r2SCAN-L run on Mg2Au9Ag (P4/mmm), Pb substituting for Mg, 1 in 4 finished: average DOS within approximately ±0.4 eV of the Fermi level = 0.303 states/eV per atom
OFR2 run on ZrScN (P3m1), phosphorus atom occupying a nitrogen lattice site, 1 out of 9 finished: average DOS within approximately ±0.4 eV of the Fermi level = 0.739 states/eV per atom
DFT (PBEsol) run on LaBaO (P4/nmm), neutral oxygen-site vacancy, supercell size: 24 atoms (remark: doubtful: it relaxed to a cell whose proportions differ from the given one's by over 8%) finished: average DOS within approximately ±0.4 eV of the Fermi level = 1.291 states/eV per atom
DFT (r2SCAN) run on Ni3Mg2As (R-3m), zinc atom occupying a nickel lattice site, 1 out of 12 finished: average DOS within approximately ±0.4 eV of the Fermi level = 0.470 states/eV per atom
DFT (PBEsol) run on FeGe2 (I4/mcm), In substituting for Ge, 1 in 16 finished: average DOS within approximately ±0.4 eV of the Fermi level = 0.549 states/eV per atom, near-EF spin polarization = -30.00 %, largest atomic spin magnetic moment = 1.243 μ_B
hybrid DFT (HSE06) run on Cu4ScLa (Cmmm), cobalt atom occupying a copper lattice site, 1 out of 16 finished: average DOS within approximately ±0.4 eV of the Fermi level = 0.528 states/eV per atom
WC run on GaTi4Ge7 (C2), lead atom occupying a germanium lattice site (site 1 of 5), 1 out of 28 finished: average DOS within approximately ±0.4 eV of the Fermi level = 0.310 states/eV per atom
optPBE-vdW run on Ag2Ca (C2/c) finished: average DOS within approximately ±0.4 eV of the Fermi level = 0.398 states/eV per atom
DFT (PBEsol) run on Au2Co3Ru4 (Fmm2) (remark: not the ground state) finished: average DOS within approximately ±0.4 eV of the Fermi level = 1.222 states/eV per atom, near-EF spin polarization = -5.95 %, largest atomic spin magnetic moment = 1.591 μ_B, enthalpy of mixing ΔH_mix from the I4/mmm end members Ru4Au5 and Ru4Co5 = 47.18 meV per atom
vdW-DF2 run on Ba3Ag3Al2CdGe6 (F222) finished: average DOS within approximately ±0.4 eV of the Fermi level = 0.277 states/eV per atom
DFT (r2SCAN) run on ZnCo4Sc (F-43m), neutral cobalt-on-scandium antisite, supercell size: 24 atoms finished: average DOS within approximately ±0.4 eV of the Fermi level = 0.891 states/eV per atom, near-EF spin polarization = -60.14 %, net μ_spin per cell = 27.32 μ_B, largest atomic spin magnetic moment = 2.054 μ_B
DFT-LDA run on CaMn6As4 (P-6m2) (remark: not the ground state) finished: average DOS within approximately ±0.4 eV of the Fermi level = 0.758 states/eV per atom, near-EF spin polarization = -7.66 %
DFT (PBEsol) run on Al4Au7PtHf4 (Imm2), intermediate pair finished: average DOS within approximately ±0.4 eV of the Fermi level = 0.296 states/eV per atom
DFT (r2SCAN) run on Cu11Sb3 (Pm) finished: average DOS within approximately ±0.4 eV of the Fermi level = 0.227 states/eV per atom
hybrid DFT (HSE06) run on Ni3Ca2P4 (P-4m2), cobalt atom occupying a nickel lattice site (site 1 of 3), 1 out of 12 finished: average DOS within approximately ±0.4 eV of the Fermi level = 0.344 states/eV per atom
DFT (r2SCAN) run on WNbHfC3 (P3m1), titanium atom occupying a hafnium lattice site, 1 out of 4 finished: average DOS within approximately ±0.4 eV of the Fermi level = 0.278 states/eV per atom
WC run on beta′-Mg9Si5, tin atom occupying a silicon lattice site (site 1 of 3), 1 out of 10 finished: average DOS within approximately ±0.4 eV of the Fermi level = 0.137 states/eV per atom
SOGGA run on Sc3RuCo2Ga3 (P31m), neutral Ga-on-Co antisite, 27-atom cell finished: average DOS within approximately ±0.4 eV of the Fermi level = 0.760 states/eV per atom, net μ_spin per cell = 0.001 μ_B, largest atomic spin magnetic moment = 0.002 μ_B
OFR2 run on Pd6InSb (P-6m2), neutral N interstitial, 24-atom cell finished: average DOS within approximately ±0.4 eV of the Fermi level = 0.441 states/eV per atom
DFT (r2SCAN) run on Ta4CN (C2/m), neutral carbon-site vacancy, supercell size: 36 atoms finished: average DOS within approximately ±0.4 eV of the Fermi level = 0.420 states/eV per atom
DFT-LDA run on PtTiSe3Te (P3m1) finished: average DOS within approximately ±0.4 eV of the Fermi level = 0.486 states/eV per atom
DFT (r2SCAN) run on Ru2B3 (P6_3/mmc), gold atom occupying a ruthenium lattice site, 1 out of 16 finished: average DOS within approximately ±0.4 eV of the Fermi level = 0.223 states/eV per atom
r2SCAN+SOC run on AlTi2N (P6_3/mmc) finished: average DOS within approximately ±0.4 eV of the Fermi level = 0.424 states/eV per atom
DFT (r2SCAN) run on CoFe6Ge (P4/mmm), neutral germanium-on-cobalt antisite, supercell size: 32 atoms finished: average DOS within approximately ±0.4 eV of the Fermi level = 0.600 states/eV per atom, near-EF spin polarization = -43.73 %, net μ_spin per cell = 68.23 μ_B, largest atomic spin magnetic moment = 2.816 μ_B